Computed values

1. a-InGaZnO4 model prepared by cooling at 270 K/ps, In atom (bonded to 5 O; 3.35 Å from the defect) (the higher in shift of 2 such) at an O vacancy with one H 4.6 Å away (charge +1; as H on metal; the missing O was bonded to 1 In and 3 Zn; the metals nearest to the vacant site are Zn at 1.9 Å, Zn at 2.3 Å, In at 2.6 Å, Zn at 2.9 Å and Ga at 3.2 Å): r²SCAN (remark: not checked against measurements; a learned potential made the glass; includes a lasting rearrangement of the glass; without the cell's charged background, about 0.2 eV higher per unit of positive charge; with the core hole its sign may differ) initial-state In 1s binding-energy shift (relative to its element's mean in the defect-free film) -0.09 eV, initial-state In 1s binding-energy shift (relative to the same atom without the defect) -0.36 eV
2. interstitial O near the interface of amorphous Al2O3 on amorphous In3GaZn2O8, 2.8 Å into the amorphous In3GaZn2O8 from interface 1, bonded to 1 In + 1 O + 1 Zn at charge +2, bonded to 1 Al + 2 In + 1 Zn at charge -2: TASK (remark: one site in one model; one charge is only metastable; the glass itself may hold the carrier; its depth differs with its charge; the same calculation in HSE06 missed its lab check) transition level above valence band of amorphous In3GaZn2O8 (-1/-2) -0.17 eV
3. substitutional N on the O site in amorphous Ga-Zn-O (Ga:Zn = 1:1), on a host O site, original nearest neighbours Ga (1.85 Å), Ga (1.89 Å) and Zn (1.97 Å): DD-PBE0 (remark: a learned potential made the glass; not checked against measurements, and a related check on crystals missed; one site in one model; includes a lasting rearrangement of the glass) transition level below conduction band (+1/-1) 2.18 eV, transition level above valence band (+1/-1) 1.92 eV
4. bare Pd(111), ordered monolayer of the carboxylic acid C5H10O2 (R-COOH → RCOO* + ½ H2, R = butyl), 4.36 molecules per nm², 2 per cell: r2SCAN+rVV10 on rev-vdW-DF2 geometries (remark: this kind of calculation missed its lab check; r2SCAN+rVV10's magnetism here may be an artefact; such changes were mostly too negative) change in work function on coating -1.15 eV
5. the reactant complex of the gas-phase protolysis MoH3Cl + H2 → MoH4 + HCl, triplet: PBE0-D3(BJ)//ωB97X-D3(BJ) (remark: not checked against measurements) enthalpy at 298 K relative to the separated reactants -51.2 kJ/mol
6. reaction Sc(CH3NCH2)(N(CH3)2)2* → Sc(N(CH3)2)2* + CH3NCH2* on Sc/Si-terminated ScSi(010) (axes c < a < b): harmonic transition-state theory on rev-vdW-DF2 (remark: this method missed its lab check on barriers; further bonds break past the saddle) log10 of the forward rate constant in s⁻¹ (200 °C) -4.8, log10 of the forward rate constant in s⁻¹ (300 °C) -1.5, log10 of the forward rate constant in s⁻¹ (400 °C) 0.8, log10 of the backward rate constant in s⁻¹ (300 °C, per site at unit coverages) 11.6
7. a-In–Ga–Zn–O with cation ratio In:Ga:Zn = 2:3:1, In atom (neighbours O at 2.08, 2.11, 2.13, 2.25, 2.31 and 2.35 Å; nearest metal Ga at 3.00 Å; 6.2 Å from the defect) at an O vacancy holding one H (charge 0; as H on metal; the missing O was bonded to 1 In, 2 Ga and 1 Zn; nearest metals Ga at 1.8 Å, Ga at 2.2 Å, In at 2.4 Å, Zn at 2.9 Å and Ga at 3.6 Å): r²SCAN (remark: not checked against measurements; a learned potential made the glass; it may ionize in a larger cell; this method's Ga and In couplings were 30 to 70% too small in two measured radicals; the isotropic part lacks core polarization; this form is never the stable one in HSE06) isotropic ¹¹⁵In hyperfine coupling 116 MHz, principal ¹¹⁵In hyperfine value (smallest in size) 115 MHz, principal ¹¹⁵In hyperfine value (middle in size) 116 MHz, principal ¹¹⁵In hyperfine value (largest in size) 118 MHz
8. monoclinic ZrO2 [P2_1/c], iridium incorporated on the zirconium sublattice (IrZr), charge 0, spin 1/2, about C1 symmetry, nucleus: O with 1 Ir at 2.12 Å and 3 Zr at 2.18 to 2.41 Å, 2.12 Å from the atom with the most spin: r2SCAN on HSE06 geometries quadrupole coupling eQVzz/h of ¹⁷O -4.16 MHz, net spin on the atom (in its Voronoi cell) 0.026 electrons
9. additional O atom in a-W64B20N16, ZPE-uncorrected, 1.97, 2.03 and 2.18 Å from nearby tungsten atoms, at the highest TS of one cell's lowest-barrier percolating path: PBEsol on rescaled r2SCAN geometries (remark: not checked against measurements; an unconverged hop may be higher; for H in metallic glasses such barriers are mostly above the measured ones; a learned potential made the glass) activation energy of permeation (per atom, from triplet O2 gas) -0.63 eV
10. bixbyite In2O3, zinc–hydrogen defect pair (Zn_In–H_i), most stable geometry for each charge state: HSE (remark: not checked against measurements) relaxation volume (charge 0) -1.3 Å³, slope of the formation energy with tensile biaxial strain in the (001) plane (charge 0, minimum over orientations) -16 meV/%, slope of the formation energy with tensile biaxial strain in the (001) plane (charge 0, maximum over orientations) 71 meV/%, slope of the formation energy with tensile strain under uniaxial stress along [110] (charge 0, minimum over orientations) -14 meV/%, slope of the formation energy with tensile strain under uniaxial stress along [110] (charge 0, maximum over orientations) 36 meV/%
11. SiBrI2 adsorbed on Si-terminated ZrSi2(021) (axes c < a < b): rev-vdW-DF2 (remark: some starts fell apart, so it may be short-lived) shortest bond from adsorbate Si to surface Si 2.31 Å, shortest bond from adsorbate I to surface Zr 3.29 Å, Br-Si bond length within the adsorbate 2.24 Å, Si-I bond length within the adsorbate 2.55 Å
12. oxidation of SiH2(SiH3)-H at its Si-H bond by H2O2 with F⁻ ions in aqueous solution (cluster model of Si), cluster + 3 explicit waters, 1 mol dm⁻³ etchant as a preassociated complex, competing non-lowest path, multistep oxidation: r2SCAN-D4/SMD//B3LYP-D4 (remark: this method missed its lab check) Gibbs energy barrier at 25 °C (largest rise from the reactants or any minimum reached first) 81.1 kJ/mol
13. Ge(100)-(2×1):H, one H per surface dimer atom, reaction Ge-H* + Ta(NMe2)5 → Ge-NMe2* + TaH(NMe2)4 (ligand's swap with surface hydrogen), lateral cell area of 1.28 nm²: RPBE//r2SCAN+rVV10 (remark: not checked against measurements; the saddle covers only part of the step) activation barrier (largest rise from a minimum to a saddle) 1.69 eV, transition-state energy (relative to the separated reactants) 2.39 eV, reverse barrier (largest rise from a minimum to a saddle) 1.37 eV, overall barrier (largest rise from any state to a later one, desorption included) 2.39 eV
14. P63mc AlN containing 3.0×10²¹ cm⁻³ of S_N substitutional defects (6.25% of N sites), non-SOC calculation, ordered array of neutral impurities, host at its undoped r2SCAN lattice constants: HSE06 on r2SCAN geometries (remark: not checked against measurements) share of the conduction band edge on S 1.7 %, spin splitting of the conduction band edge (minority minus majority) -0.777 eV
15. zinc-blende SiC, gold incorporated on the silicon sublattice (AuSi), 3C polytype, charge 0, spin 3/2, about Td symmetry, nucleus: Si with 4 C at 1.89 Å, 5.34 Å from the atom with the most spin, mean of 12 alike: r2SCAN on HSE06 geometries (remark: the isotropic part lacks core polarization) isotropic ²⁹Si hyperfine coupling a 0.48 MHz, axial ²⁹Si hyperfine coupling b (A∥ = a + 2b) -0.04 MHz
16. Mo(NH2)(HI)I3* dissociation to Mo(NH2)I3* + HI* on β-Mo2N(001) (Mo/N termination): harmonic transition-state theory on rev-vdW-DF2 (remark: this method missed its lab check on barriers; the program warned about an electronic state; close to its periodic image, so may depend on the cell's size; only an estimate, as no saddle converged) log10 of the backward rate constant in s⁻¹ (300 °C, per site at unit coverages) 6.2
17. non-crystalline TiSi2O6, one CO2 molecule, at one cell's bottleneck, in a ring of 3 Ti, 5 Si and 8 O atoms, centred 2.22 Å from the nearest atom of the undisturbed glass, closest contact O to O 2.50 Å: r2SCAN+rVV10 (remark: a learned potential made the glass; bonds of the glass change; for the intact gas, which may also react with the glass; counted from a lower form of the glass) length of the hop over the barrier 4.7 Å, largest net move of an atom of the glass in the hop over the barrier 0.6 Å, barrier of that single hop from its shallower side (at coarser settings) 0.53 eV, barrier of that single hop from its deeper side (at coarser settings) 1.52 eV
18. an extra Y atom in amorphous Ni50Ta50, relaxed from the largest voids, mean over sites: r²SCAN (remark: this method missed its lab check; a learned potential made the glass; other atoms move most in some hops; single hops understate the barrier to diffusion) barrier of the easiest single hop 1.91 eV
19. Al(dmap)(CH3) adsorbed on Al-terminated NiAl(100), dmap: 1-dimethylamino-2-propoxide: rev-vdW-DF2 (remark: some starts fell apart, so it may be short-lived) net Bader charge on the adsorbate -0.62 e, work function change on adsorption (one adsorbate per 1.0 nm²) -1.62 eV, highest harmonic wavenumber of the adsorbate 3055 cm-1
20. beta-Ga2O3, hydrogen–oxygen defect pair (H_i–O_i), M_tot = 1 μ_B at q = 0, M_tot = 0 μ_B at q = -1, metastable state at q = 0: r2SCAN + one-dimensional multiphonon theory with HSE06 coupling (remark: one charge is never the lowest (negative U); such values missed their lab check badly, and real capture can be far faster) direct multiphonon capture cross-section at 300 K (electron capture at charge 0) 3.7e-15 cm²
21. amorphous In-Ga oxide (In:Ga = 1:1), In atom (with a share of the trapped electrons; neighbours O at 2.11, 2.20, 2.24 and 2.33 Å; nearest metal In at 2.66 Å; 3.5 Å from the defect) at interstitial H (charge -1; as a hydroxyl; nearest metals Ga at 2.3 Å, Ga at 2.6 Å, In at 2.6 Å, Ga at 2.6 Å and In at 2.7 Å): r²SCAN (remark: a learned potential made the glass; metals trap two of the electrons, and in HSE06 such forms are almost never as stable as charge +1; includes a lasting rearrangement of the glass) gain of s electrons in the atom's sphere (relative to the same atom without the defect) 0.15
22. oxidative addition of SiH2Cl2 to Rh(C2H4)2(acac) in the gas phase, giving RhH(SiHCl2)(C2H4)2(acac), acac: acetylacetonate: transition-state theory with Eckart tunneling on PW6B95-D3(BJ)//ωB97X-D3(BJ) (remark: the same calculation in ωB97M-V missed its lab check on rates; may be far slower at low pressure) log10 of the rate constant in cm³ molecule⁻¹ s⁻¹ (100 °C, high-pressure limit) -17.1, log10 of the rate constant in cm³ molecule⁻¹ s⁻¹ (200 °C, high-pressure limit) -16.7, log10 of the rate constant in cm³ molecule⁻¹ s⁻¹ (300 °C, high-pressure limit) -16.5, log10 of the rate constant in cm³ molecule⁻¹ s⁻¹ (400 °C, high-pressure limit) -16.3
23. hydroxylated wurtzite ZnO(0001), with 5.6 bridging OH per nm², reaction O-H* + SiH(NMe2)3 → O-SiH(NMe2)2* + HNMe2 (first ligand exchange), 1.08 nm² cell: rev-vdW-DF2//r2SCAN+rVV10 (remark: not checked against measurements; a more strongly bound state lies off this path; the polar slab has an unscreened field) adsorption energy before reaction (negative if bound) -0.95 eV
24. the reaction W(CH3)* → W* + CH3* on Si-terminated tetragonal WSi2(112) precovered with 14.5 Si per nm², 1.24 nm² cell: harmonic transition-state theory on optB88-vdW//rev-vdW-DF2 (remark: the same calculation in rev-vdW-DF2 missed its lab check on clean surfaces' barriers; the surface itself rearranges; the search may have missed a lower arrangement of the layer) log10 of the forward rate constant in s⁻¹ (200 °C) 3.6, log10 of the forward rate constant in s⁻¹ (300 °C) 5.1, log10 of the forward rate constant in s⁻¹ (400 °C) 6.1
25. amorphous In-Zn mixed oxide with a molar In-to-Zn ratio of 1:2, O atom (bonded to 1 In and 3 Zn; 3.62 Å from the defect) at an O vacancy holding one H (charge -1; as H on metal; the missing O was bonded to 4 Zn; nearest metals Zn at 1.8 Å, Zn at 1.8 Å, Zn at 2.0 Å, Zn at 2.1 Å and Zn at 2.9 Å): r²SCAN (remark: such values missed their lab check; a learned potential made the glass; it may ionize in a larger cell; metals trap two of the electrons, and in HSE06 such forms are almost never as stable as charge +1) quadrupole coupling C_Q of ¹⁷O 2.89 MHz, field-gradient asymmetry η 0.51
26. Zr atom occupying an Nb site in amorphous NbN, mean value over the sites sampled: PBEsol on r2SCAN geometries (remark: not checked against measurements; a learned potential made the glass; sites were chosen for an easy hop of the host's atom) binding energy to a neighbouring Nb vacancy (positive if they attract) 0.10 eV, barrier to hop into a neighbouring Nb vacancy 1.24 eV, activation energy of the vacancy hop relative to Nb's own (barrier difference less binding) -0.40 eV
27. isolated germanium adatom on an unsupported 2H-MoTe2 monolayer: rev-vdW-DF2 (remark: such values missed their lab check) transition level above valence band (+2/+1) 0.01 eV, transition level below conduction band (+2/+1) 1.10 eV, transition level relative to the vacuum level (+2/+1) -5.07 eV, transition level above valence band (+1/0) 0.45 eV, transition level below conduction band (+1/0) 0.66 eV, transition level relative to the vacuum level (+1/0) -4.63 eV
28. amorphous SiO2 with 4.1 Si-CH3 per nm², one impact of a neutral 25 eV Kr atom, incident along the normal, aimed at a point 0.1 Å from the highest Si atom, on a line that passes 1.28 Å from H 1.7 Å above the top and 1.40 Å from C 0.8 Å above the top, slab at 0 K, depths below the host's highest atom, negative above it: r2SCAN molecular dynamics (remark: one trajectory, not a mean; a learned potential made the glass) depth of the projectile (at 50.8 fs) -1.14 Å, depth of the projectile (at 82.3 fs) -0.77 Å, depth of the projectile (at 163.6 fs) -1.57 Å, depth of the projectile (at 199.9 fs) -2.13 Å, depth of the projectile (at 234.9 fs) -2.69 Å, depth of the projectile (at 302.2 fs) -3.80 Å
29. Mo(CO)6 adsorbed on Si0.5Ge0.5(100), with OH on each dimer's Si and H on its Ge, on alternate sides of the row, coverage 0.82 per nm², intact: ωB97M-V//r2SCAN+rVV10 (remark: not checked against measurements; one random arrangement of the alloy) adsorption energy (negative if bound) -0.68 eV
30. freestanding (111)-oriented Hf0.5Zr0.5O2 thin film 2 cation layers thick, cut from the ferroelectric orthorhombic Pca2_1 phase, polar c axis, layer-by-layer Hf/Zr ordering, coverage of 4 H2O on each face with 1 H⁺ relocated from the positive to the negative face, both per 45 Å²: r2SCAN+rVV10 (remark: not checked against measurements) surface stress along the cell's 7.14 Å edge (positive if tensile) 0.78 N/m, magnitude of the shear surface stress along the cell's 7.14 Å edge 0.01 N/m
31. bare Ru(0001), C atom (bonded to 3 H and C, and to Ru of the surface) of intact adsorbed Ru(acac)3, coverage 0.63 per nm²: r2SCAN on r2SCAN+rVV10 geometries (remark: partly dissociated, with a bond stretched by over 18%) Bader charge of C (ground state) -0.08 e, Bader charge of C (with the core hole, counting its charge) -1.13 e, adsorbate's gain of Bader electrons with the core hole (which overstates the charge transfer) 0.69
32. gas-phase protolysis WH(NH2)Cp2 + NH3 → W(NH2)2Cp2 + H2: PBE0-D3(BJ)//ωB97X-D3(BJ) (remark: the same calculation in ωB97M-V missed its lab check on transition metals' reaction enthalpies) reaction enthalpy at 298 K 49.9 kJ/mol